DFT results

Crystal & Theory & Remark & ΔEr (each adsorbed species calculated separately) [eV] \\
\hline
reaction Mo((CH3)3CN)Cl* → MoCl* + (CH3)3CN* on Mo(110) & r2SCAN+rVV10//rev-vdW-DF2 & this method puts whole depositions too far uphill & -0.04 \\